Computed values

We ran ωB97X-D3(BJ) on the pre-reaction complex of the gas-phase ligand exchange CuCl + Si₂H₆ → CuH + SiH₃SiH₂Cl (calculated as a singlet) and found that its Cu-Cl internuclear distance for the bond broken in going from reactants to products is 2.09 Å, its Mayer bond order of the Cu–Cl bond broken in the reaction is 0.98, its Si-H internuclear distance for the bond broken in going from reactants to products is 1.58 Å, its Mayer bond order of the Si–H bond broken in the reaction is 0.57, its Cu–H separation for the bond created by the reaction is 1.61 Å and its Mayer bond order of the Cu–H bond formed in the reaction is 0.37. We ran ωB97X-D3(BJ) on the reactant complex (RC) of the silylation CuCl(g) + SiH₄(g) → Cu(SiH₃)(g) + HCl(g) (calculated as a singlet) and found that its Cu-Cl internuclear distance for the bond broken in going from reactants to products is 2.09 Å, its Mayer bond order of the Cu–Cl bond broken in the reaction is 1.00, its H-Si internuclear distance for the bond broken in going from reactants to products is 1.57 Å, its Mayer bond order of the H–Si bond broken in the reaction is 0.59, its Cu–Si separation for the bond created by the reaction is 2.45 Å and its Mayer bond order of the Cu–Si bond formed in the reaction is 0.43. When the metathesis reaction CuCl + Si₂H₆ → CuH + SiH₃SiH₂Cl in the gas phase is calculated with ωB97X-D3(BJ), the internuclear separation of the reacting Cu–Cl bond in the first reactant is 2.08 Å, the Mayer bond order of the reacting Cu-Cl bond in the first reactant is 0.94, the Cu Hirshfeld charge (first reactant) is 0.42 e, the separation between the Si and H atoms of the second reactant's reacting bond is 1.49 Å, the MBO of the reacting Si–H bond in reactant 2 is 0.95 and the second reactant's Hirshfeld charge on the reaction-site silicon atom is 0.2 e. When gaseous CuCl(C2Me2)⁻ (doublet, anion of: (2-butyne)chlorocopper) is calculated with ωB97X-D3(BJ), the copper–chlorine distance is 2.168 Å, the smallest copper–carbon internuclear separation (central atom to ligand) is 1.945 Å, the longest centre–ligand distance r_max(Cu–C) is 2.782 Å and the C2Me2-Cu-Cl angle is 165 degrees.